Simulation summary

[r²SCAN] Sn segregated at the Σ7 (21-30)[0001] symmetric tilt grain boundary in hcp Ru, solute on the most highly compressed Ru site, 0.61 nm² of boundary per solute atom (remark: this method missed its lab check): solute segregation energy, referenced to a substitutional site in bulk Ru (negative values favour segregation) = -0.46 eV